Computed values

Crystal & Space group & Case & Theory & Result \\
\hline
C1 Mg1 Sc1 Y2 & P4/mmm & - & r2SCAN & elastic constant (C11) 132 GPa; elastic constant (C12) 45.0 GPa; elastic constant (C13) 41.6 GPa; elastic constant (C33) 148 GPa; elastic constant (C44) 57.2 GPa; elastic constant (C66) 47.8 GPa \\
YZn2Sn & P4/mmm & - & r2SCAN & formation energy -0.41 eV/atom \\
Mg2 S6 Tl3 U1 & C2/m & - & r2SCAN & sizes of spin moments (with spin-orbit coupling, U) 1.12 μB \\
Ge1 O7 Ti3 & P21/m & - & r2SCAN+U & electrons per atom (filled shells, Ti 3d) 1.9; band centre from the valence band top (filled shells, Ti 3d) -4.11 eV; electrons per atom (filled shells, Ge 4s) 1.7; band centre from the valence band top (filled shells, Ge 4s) -4.61 eV; electrons per atom (filled shells, Ge 4p) 1.1; band centre from the valence band top (filled shells, Ge 4p) -3.32 eV \\
Cl5 Hg1 Rb3 & I4/mcm & - & r2SCAN+rVV10 & calculated least direct gap with spin-orbit coupling 3.02 eV \\
MnRh2As & Immm & - & r2SCAN & field gradient Vzz (Mn) 3.69 ×10²¹ V/m²; field gradient's asymmetry (Mn) 0.60; quadrupole coupling size (Mn) 29.5 MHz; highest NQR line (Mn) 8.33 MHz; field gradient Vzz (Rh) -1.16 ×10²¹ V/m²; field gradient's asymmetry (Rh) 0.02 \\
Cd4MnTe5 & I-4 & - & r2SCAN+rVV10 & electrons per atom (filled shells, Cd 4d) 10; band centre from the valence band top (filled shells, Cd 4d) -8.30 eV; electrons per atom (filled shells, Mn 3d) 5.4; band centre from the valence band top (filled shells, Mn 3d) -2.92 eV; electrons per atom (filled shells, Te 5s) 1.9; band centre from the valence band top (filled shells, Te 5s) -10.78 eV \\
Ga2 Ni1 Pt1 Sr1 & P4/nmm & - & r2SCAN & interband ε2 (3 eV) 6.5; interband ε2 (5 eV) 5.3 \\
Al2O3 & C2/c & - & r2SCAN & hole mass (along a) 1.7 m_e; hole mass (along b) 1.7 m_e \\
Ni1 P1 Se1 & P213 & - & r2SCAN & unscreened plasma energy of free electrons 3.59 eV; lowest plasmon 21.36 eV; sunlight absorbed by an opaque piece 48 %; daylight through a 10 nm film 24 %; mean interband ε2 from 800 to 2500 nm 24 \\
Cl11 K1 Nb2 & P-1 & - & r2SCAN+rVV10 shifted to the HSE06 gap & refractive index at long wavelengths 2.05; electronic permittivity 4.20; refractive index at 589 nm 2.17; birefringence at long wavelengths 0.086; birefringence at 589 nm 0.117; Abbe number 11 \\
F8 Ge2 W1 & P-1 & - & r2SCAN+U+rVV10 & mean Bader charge (Ge) 1.56 e; mean Bader charge (W) 2.75 e; mean Bader charge (F) -0.73 e \\
B2 Co1 Ru5 Zr2 & P4/mbm & 99Ru Mössbauer effect & r2SCAN & mean isomer shift against Ru metal -0.16 mm/s \\
Au8In2Bi & P-1 & - & r2SCAN & states at the Fermi level per eV per atom of its element (Au 5d) 0.081; states at the Fermi level per eV per atom of its element (In 5s) 0.15; states at the Fermi level per eV per atom of its element (In 5p) 0.32; states at the Fermi level per eV per atom of its element (Bi 6s) 0.037; states at the Fermi level per eV per atom of its element (Bi 6p) 0.49 \\
Br8 K2 Mg3 & C2/m & - & HSE06 & calculated band gap 5.27 eV \\
O6 Rb2 Sn1 Y2 & C2/m & - & r2SCAN & distance to the next valence band 0.06 eV \\
As1 B2 Ca3 Pd9 & P-3m1 & - & r2SCAN & states at the Fermi level per eV per atom of its element (Ca 3d) 0.099; states at the Fermi level per eV per atom of its element (Pd 4d) 0.095; states at the Fermi level per eV per atom of its element (B 2p) 0.23; states at the Fermi level per eV per atom of its element (As 4s) 0.011; states at the Fermi level per eV per atom of its element (As 4p) 0.17 \\
ordered NaIn0.75Ga0.25S2 & R-3m & - & r2SCAN & nearest neighbours (Ga–S) 2.53 Å; nearest neighbours (In–S) 2.63 Å; nearest neighbours (Na–S) 2.85 Å \\
Zr2Ru5B2Sb & P4/mbm & - & r2SCAN & quadrupole coupling size (B) 0.136 MHz; highest NQR line (B) 0.072 MHz; field gradient Vzz (Sb) 15.4 ×10²¹ V/m²; field gradient's asymmetry (Sb) 0.00; quadrupole coupling size (Sb) 203 MHz; highest NQR line (Sb) 60.8 MHz \\
Mg2Pd7Sb2 & Imm2 & - & r2SCAN & states at Fermi level with spin-orbit coupling 0.33 per eV per atom \\
Sr3Ge2N2 & P21/m & - & r2SCAN & elastic constant (C11) 102 GPa; elastic constant (C12) 26.1 GPa; elastic constant (C13) 32.8 GPa; elastic constant (C22) 109 GPa; elastic constant (C23) 25.2 GPa; elastic constant (C33) 118 GPa \\
KCuMnCl6 & C2 & - & r2SCAN+U+rVV10 & effective density of valence states at 300 K 7.8e+20 per cm³; distance to the next valence band of its spin 0.02 eV; distance to the valence top of the other spin 0.05 eV \\
Ir1 Rh5 Zn4 & P4/mmm & - & r2SCAN & permittivity at 633 nm (ε1) -9.8; permittivity at 633 nm (ε2) 21 \\
Ni1 Pt3 Zn2 & P4/mmm & - & r2SCAN & electrons per atom (filled shells, Ni 3d) 8.7; band centre from the Fermi level (filled shells, Ni 3d) -2.06 eV; electrons per atom (filled shells, Pt 5d) 9.3; band centre from the Fermi level (filled shells, Pt 5d) -3.49 eV; electrons per atom (filled shells, Zn 3d) 10; band centre from the Fermi level (filled shells, Zn 3d) -7.46 eV \\